We ran HSE06 ΔSCF on r2SCAN geometries on the Se–Au complex (Se_Si–Au_Si) in diamond cubic silicon (Fd-3m) (charge -1, atom: Se with 3 Si at 2.42 Å and 1 Au at 2.73 Å, part of the defect) (remark: such values missed their lab check, which had only other elements; one k-point can split like atoms by about 0.3 eV; less sure, as charge may have moved towards the hole) and found that its Se 3d binding energy minus that of selenium substituting for silicon in charge state 0 is 0.08 eV.

When a Se atom (bonded to 3 W at 2.49 to 2.51 Å; 3.5 Å from the defect's centre; 1.4 Å into the monolayer WSe2 from the other interface) at a Se vacancy (charge -2; 1.6 Å into the monolayer WSe2 from the interface) in a stack of amorphous HfO2/monolayer WSe2 stack is calculated with PBEsol ΔSCF on HSE06+D3(BJ) geometries (remark: atoms' shifts narrowly missed their lab check; one small model of the interface), the Se 3d core-level binding-energy shift relative to the mean line inside the defect-free monolayer WSe2 is -0.89 eV, the initial-state part of the Se 3d shift (relative to the mean line inside the monolayer WSe2 without the defect) is -0.97 eV and the final-state (screening) part of the Se 3d shift (relative to the mean line inside the monolayer WSe2 without the defect) is 0.08 eV.